Si(100)-2×1:H, with a single H on every dimer atom, reaction Si-H* + Ru(EtCp)(dmpd) → Si-Ru(dmpd)* + EtCpH (with further changes of bonds; Ru(EtCp)(dmpd) = (2,4-dimethylpentadienyl)(ethylcyclopentadienyl)ruthenium), 1.18 nm² supercell by r²SCAN+rVV10 (remark: this method missed its lab check on barriers; a lower path may exist; crowded by its periodic images; the saddle covers only part of the step) => activation barrier (from the adsorbed state) 1.66 eV
wurtzite ZnO, complex of interstitial H and substitutional Li on the Zn site, charge 0, C3v symmetry, local vibrational mode: the 2nd highest of 5, a bend or wag of H across its bond to O, 2-fold degenerate by r2SCAN => harmonic wavenumber 690 cm-1, harmonic wavenumber (⁶Li in place of ⁷Li at the defect's Li) 699 cm-1
cyclo[C(CH₂CH₃)CH₂CH₂CHCHCH]* on Mo(321) by r²SCAN+rVV10//rev-vdW-DF2 (remark: the same calculation in rev-vdW-DF2 missed its lab check) => adsorption energy (negative if bound) -3.40 eV, formation energy (against CH4(g) and H2(g)) 5.24 eV
gaseous C4H2, name: butadiyne by binary-encounter-Bethe (BEB) theory on Hartree-Fock orbitals with an ωB97M-V threshold (remark: not checked against measurements) => electron energy at the peak of the ionization cross section 72 eV